Calculated properties

compound  symmetry  case  theory  remark  a_iso(⁹¹Zr) [MHz]
m-ZrO2  -  osmium substituting for zirconium, charge -3, spin 1/2, about C1 symmetry, nucleus: Zr with 7 O at 2.05 to 2.36 Å, 3.65 Å from the atom with the most spin  DD-PBE0 on HSE06 geometries  hardly checked against measurements for such a metal; this charge is never the stable one; the isotropic part is numerically unsure by about 3 MHz; the isotropic part lacks core polarization  -5.36
HfZrO4  Pc  Cr on Hf's site, polar orthorhombic phase, Hf and Zr in alternate (001) planes, charge 0, spin 1, about C1 symmetry, nucleus: Zr with 7 O at 2.04 to 2.33 Å, 3.34 Å from the atom with the most spin  DD-PBE0 on HSE06 geometries  hardly checked against measurements for such a metal; the isotropic part is numerically unsure by about 3 MHz; the isotropic part lacks core polarization  -4.69